Computed values

Within GLLB-SC, monoclinic Si6B7P7H36 (space group C2) is found to have a calculated Eg,dir − Eg (GLLB-SC) of 0.01 eV.

Within GLLB-SC, monoclinic Cs3YBi2Se6 (space group C2/m) is found to have a calculated Eg,dir − Eg (GLLB-SC) of 0.01 eV.